NaZn$_{2}$Ge$_{2}$ (space group I4/mmm, #139) | r2SCAN+rVV10 | calculated band gap E$_{g}$: 0.0 eV